DFT results

RPBE//r2SCAN+rVV10 predicts that the etch step (*N)2Si(OH)2 + H2O(g) + H2O(g) → (*N)Si(OH)3 + *NH + H2O(g) (H2O breaking the Si-N back bond, with a second H2O as the proton's relay; once the site has reacted with 1 H2O) on a-Si₃N₄ with 4.3 NH₂/nm² and 4.3 NH/nm² (cleavage of the 1.75 Å bond of the Si initially coordinated by O at 1.63 and 1.66 Å and N at 1.75 and 1.79 Å, cell area 1.16 nm²) (remark: not checked against measurements; a better way to the gas may need less; its edge-sharing tetrahedra may be unusually reactive; one patch of a glass that a learned potential made; one site of one small amorphous model; the surface is metastable, as it has a lower form) has a desorption energy of the gaseous product of 0.05 eV.